First-principles data

Compound, Symmetry, Method, Result
In4BAs5, "I-4, No. 82", r2SCAN meta-GGA, effective mass of electrons 0.03 m_0
KBeSb, P-6m2, DFT (PBEsol), incompressibility 33 GPa